{"formula": "Ta2Nb2Ru", "sg": "I4/mmm", "xc": "MACE-MPA-0 (machine-learned potential)", "min. optical phonon freq. at Γ (imag. as negative) [1/cm]": 78.76}
{"formula": "Mo2Rh", "sg": "Fd-3m", "xc": "DFT-PBEsol", "min. optical phonon freq. at Γ (imag. as negative) [1/cm]": 74.97}
{"formula": "ordered Cd0.25Zn0.75S", "sg": "P-4m2", "xc": "DFT-r2SCAN", "min. optical phonon freq. at Γ (imag. as negative) [1/cm]": 55.61}
{"formula": "TiAu4", "sg": "I4/mmm", "xc": "PET-OMAD-S (machine-learned potential)", "min. optical phonon freq. at Γ (imag. as negative) [1/cm]": -37.54}
{"formula": "CaPdF6", "sg": "Fm-3m", "case": "(111) plane strained biaxially by +1%", "xc": "DFT-PBEsol", "min. optical phonon freq. at Γ (imag. as negative) [1/cm]": -47.81, "average electronic part of the relative permittivity": 2.353, "polarization-averaged long-wavelength refractive index": 1.534, "double refraction (ne − no)": -0.005}
{"formula": "Zr6Al2GaC3", "sg": "C2/m", "case": "-3% (001) biaxial strain, out-of-plane dimension fixed", "xc": "DFT-r2SCAN", "min. optical phonon freq. at Γ (imag. as negative) [1/cm]": 96.41}
{"formula": "ordered Hf1.5Ti0.5Rh", "sg": "P4mm", "case": "(001) plane strained biaxially by -1.5%", "xc": "DFT-PBEsol", "min. optical phonon freq. at Γ (imag. as negative) [1/cm]": 68.29}
{"formula": "BeInAlTeSe3", "sg": "P1", "xc": "r²SCAN+D3(BJ)-ATM", "min. optical phonon freq. at Γ (imag. as negative) [1/cm]": 69.72, "average electronic part of the relative permittivity": 6.579, "polarization-averaged long-wavelength refractive index": 2.565}